Calculations on monoclinic Ni₄CuAgAl₆ (space group #12) with r2SCAN+rVV10 yield an average volume per atom of 13 Å³ per atom.